amorphous AlF3, reaction Al(NMe2)2* + F* + HNMe2(g) → Al(NMe2)3* + HF(g) at a top Al atom (originally bonded to 5 F), 1.39 nm² cell / rev-vdW-DF2//r2SCAN+rVV10 (remark: not checked against measurements; one site of one small amorphous model) / ΔE of ligand uptake 1.35 eV
surface-fluorinated α-Al₂O₃(0001), 10.2 F nm⁻², reaction AlCl* + F* + SiCl4(g) → AlCl2* + SiFCl3(g) at a top Al atom (originally bonded to 3 F and 3 O), reconstructed surface, 1.37 nm² cell / HSE06-D3(BJ)//r2SCAN+rVV10 (remark: not checked against measurements; a state may be metastable; the starting site has a lower form; the surface has many rebuilt forms, and lower ones may exist) / ΔE of ligand uptake -0.16 eV
HfO₂(-111) (monoclinic, fluorinated surface, 18.3 F/nm²), reaction Hf* + F* + Hacnac(g) → Hf(acnac)* + HF(g) (acnac = 4-iminopent-2-en-2-olate) at a top Hf atom (originally bonded to already come out onto the surface, 6.3 Å from its site, and has 6 F), reconstructed surface, 1.31 nm² cell / ωB97M-V//r2SCAN+rVV10 (remark: not checked against measurements; the surface has many rebuilt forms, and lower ones may exist; the surface is metastable, as it has a lower form) / ΔE of ligand uptake -0.95 eV